Si-I, substitutional niobium (Nb<sub>Si</sub>), charge 0, spin 1/2, about D2d symmetry, nucleus: Si with 4 Si at 2.35 to 2.36 Å, 3.84 Å from the atom with the most spin, mean of 4 alike | r²SCAN on HSE06 geometries | net spin on the atom (in its Voronoi cell) 0.000 electrons